Computed values

Ag2BeSiTe4 in I-4 / HSEsol / static permittivity: 9.8
tin sesquiselenide in P-3m1, no. 164 / Eliashberg theory (on r2SCAN's linear response, with PBEsol's spin-orbit correction) / Sommerfeld coefficient γ in r2SCAN, with any correction for spin-orbit coupling: 6.28 mJ/(mol K²) / superconducting temperature by anisotropic Eliashberg theory in r2SCAN, with any correction for spin-orbit coupling: 3.1 K / electron-phonon coupling λ: 0.74 / superconducting temperature by isotropic Eliashberg theory: 2.7 K / spread of the superconducting gap over the Fermi surface in r2SCAN, with any correction for spin-orbit coupling: 58 % / London penetration depth without defects in r2SCAN, with any correction for spin-orbit coupling: 103 nm
Sc2GeTe4 in C2/m, no. 12, temperature: 300 / Boltzmann equation in PET-MAD, on a structure that the potential relaxed and DFT didn't / share of the lattice thermal conductivity that is tunnelling between modes at 300 K by the Boltzmann equation in a learned potential: 13.52 % / share of the heat-carrying phonons' scattering that is by four-phonon collisions at 300 K by the Boltzmann equation in a learned potential: 13.1 % / free path beyond which half of the heat is carried at 300 K by the Boltzmann equation in a learned potential: 11.4 nm / lattice thermal conductivity along a at 300 K by the Boltzmann equation in a learned potential: 0.90 W/(m K) / lattice thermal conductivity along b at 300 K by the Boltzmann equation in a learned potential: 1.26 W/(m K) / lattice thermal conductivity along c at 300 K by the Boltzmann equation in a learned potential: 1.00 W/(m K)
La5Si2Bi2 in Cmce, no. 64 / r2SCAN+rVV10 / net moment: 0.25 μB per atom
CdZn4Te5 in I-4, no. 82, temperature: 600, bands: hse06, carriers: electrons, doping: 19 / AMSET without the carriers' screening of phonons (r2SCAN's bands fitted to HSE06's, with spin-orbit coupling) / mobility of electrons at 600 K by AMSET: 244 cm²/(V s) / mobility of electrons at 600 K by AMSET along the second-best axis: 244 cm²/(V s) / share of polar phonons in the pure crystal's scattering of electrons at 600 K: 95 % / rate at which polar phonons scatter electrons in the pure crystal at 600 K: 54.2 per ps / mobility with 10¹⁹ electrons per cm³ at 600 K by AMSET: 173 cm²/(V s) / conductivity with 10¹⁹ electrons per cm³ at 600 K by AMSET: 277 S/cm
Ba2GaPbN in P21/m, no. 11 / r2SCAN+rVV10 / net moment: 0.00 μB per atom
Mn3Pd7 in C2/m, no. 12 / r2SCAN+rVV10 / density: 10.32 g/cm³ / energy above competing phases: 8 meV/atom / cohesive energy: 4.56 eV/atom / states at Fermi level: 0.52 per eV per atom
Ca7Tl3O2 in Cmmm, no. 65, (010) slab / r2SCAN+rVV10 / surface energy: 0.80 J/m²